Simulation summary

Formula	Symmetry	Functional	V/N [A^3/atom]
TaWMo2Si8	Pmmm	optB88-vdW	14.1
ordered Ta0.5Nb0.5Au5	C2/m, No. 12	PET-OMat-S (machine-learned potential)	18.0
SrClBr	P21/m, No. 11	PBEsol	31.7
HfTiCSb	P63mc	HISS+SOC	15.8